The reaction O-H* + B2H6 → O-B2H5* + H2 on amorphous HfO<sub>2</sub> surface bearing 6.7 OH groups per nm² (lateral cell area 1.19 nm², under 10 Pa of gas) was studied in transition-state theory on ωB97M-V//r2SCAN+rVV10 (remark: not checked against measurements; one patch of a glass that a learned potential made; other bonds change too), where its common logarithm of k<sub>des</sub> in s⁻¹ for the volatile product at 250 °C equals 13.0. Within transition-state theory on optB88-vdW//r2SCAN+rVV10, the reaction O-H* + Ru(EtCp)2 → O-Ru(EtCp)* + EtCpH (Ru(EtCp)2 = bis(ethylcyclopentadienyl)ruthenium) at a full inhibitor layer of (diethylamino)trimethylsilane (bound by SiMe3(NEt2) + H* → SiC3H9* + C4H11N; 2.8 per nm²), less one molecule per cell, on amorphous SiO<sub>2</sub> surface bearing 4.1 OH groups per nm² (lateral cell area 1.45 nm², under 10 Pa of gas) (remark: not checked against measurements; one patch of a glass that a learned potential made; the slab has a lower form; with estimated vibrations) is found to have a common logarithm of k<sub>des</sub> in s⁻¹ for the volatile product at 250 °C of 9.5.